[WC] BPSe4 (I-4), (100) surface, 11.2 Å film (remark: doubtful: it includes the strain energy of another functional's geometry): surface energy = 0.4 J/m2
[EAM (force field)] Ag2Cu7 (C2/m): lowest optical phonon at the zone centre (negative if imaginary) = 70.70 cm⁻¹
[r²SCAN] ScHf3Zr2 (P-62m): lattice constant a = 5.592 Å, lattice constant c = 5.079 Å
[GGA-PBEsol] Hf3NbN4(11-20) surface (R-3m), 7.9 Å thick: surface energy = 2.9 J/m2
[r2SCAN+D3(BJ)] Sr2MgS3(10-10) surface (P-3m1), 3.5 Å thick: surface energy = 1.1 J/m2
[r2SCAN+rVV10] MoVSe4 (Pmma), point defect Cl(Se) (next to 1 Mo and 2 V), 1-in-16 replacement: density of states within about 0.4 eV of the Fermi level = 0.312 states/eV per atom, spin polarisation near the Fermi level = -29.36 %, net spin moment of the cell = 2.536 μB, largest spin moment on one atom = 0.848 μB
[r2SCAN+D3(BJ)] Hf2ZrSn2Se10 (P-3m1), point defect P(Se) (site 5 of 5), 1-in-30 replacement: lattice constant a = 3.785 Å, lattice constant c = 30.74 Å, mean distance from the doped site to its 3 nearest neighbours = 2.543 Å, change in volume per atom = -1.183 %
[r2SCAN-L] titanium monoselenide(11-20) surface (P-6m2), 8.4 Å thick: work function = 3.8 eV
[rVV10] Ge2Sb4Se3Te5 (Cm), I substituting for Se (next to 3 Sb), 1 in 9: calculated gap between filled and empty levels = 0.000 eV
[GGA-PBEsol] Fr3Bi (Fm-3m): density of states within about 0.4 eV of the Fermi level = 0.492 states/eV per atom
[v2-sregTM] EuCoRuSi2 (I-4m2): density of states within about 0.4 eV of the Fermi level = 1.331 states/eV per atom, spin polarisation near the Fermi level = 64.68 %, largest spin moment on one atom = 6.347 μB
[TM] Mg3Cd5Te8 (Pm), neutral point defect Vac(Mg) (site 3 of 3), 32-atom simulation cell: net spin moment of the cell = 1.989 μB, largest spin moment on one atom = 0.313 μB
[sX-LDA] In2Al3Sb5(100) surface (Imm2), 8.9 Å thick: ionization energy = 5.2 eV
[MACE-MPA-0 (machine-learned potential)] FePdSb4(010) surface (P21/c), 9.5 Å thick (remark: doubtful: the cells may differ in a second way, such as a distortion that only some of them made, so their differences needn't come from the stated change): surface energy = 0.4 J/m2
[r2SCAN+D3(BJ)] Pt2Se3Te (Pm), freestanding sheet, 2-layer slab (remark: doubtful): electron affinity = 4.2 eV
[GGA-PBEsol] Co2NiCuAl4 (P4mm): lattice constant a = 2.851 Å, lattice constant c = 11.57 Å